Task: estimate the DFT (r2SCAN) result for a stack of orthorhombic Hf0.5Zr0.5O2(100) on amorphous Al2O3 (interface (2)) (remark: one small model of the interface; the same calculation in HSE06 missed its lab check).
Answer: valence band offset (VBM of orthorhombic Hf0.5Zr0.5O2 less that of amorphous Al2O3) -0.55 eV and conduction band offset (CBM of amorphous Al2O3 less that of orthorhombic Hf0.5Zr0.5O2) 0.47 eV